HSE06 gives a substitutional W impurity at the La site in A-lanthana (atoms exchanged with reservoirs of the pure elements) (remark: a hybrid suits this metal reservoir poorly; not checked against measurements) a defect formation energy ΔH_D,q (q = -2, E_F = E_V) of 15.71 eV and a defect formation energy ΔH_D,q (q = -3, E_F = E_V) of 20.34 eV.
LAK on r2SCAN geometries gives an O atom (bonded to 2 Ga and 1 Zn at 1.83 to 2.03 Å) in low-density amorphous InGaZnO4 (4.75 g/cm³) (non-defective cell, melt-quench realization 2) (remark: such values missed their lab check; a learned potential made the glass) a ¹⁷O quadrupolar coupling constant C_Q of 4.96 MHz.